| Crystal | Space group | System | Functional | Outward relaxation of surface Mg atoms relative to the slab center [Å] | Outward relaxation of surface Ga atoms relative to the slab center [Å] |
|---|---|---|---|---|---|
| Ga<sub>5</sub>Mg<sub>2</sub>(100) | I4/mmm | top layer MgGa, then 3 Ga | r2SCAN | -0.08 | -0.27 |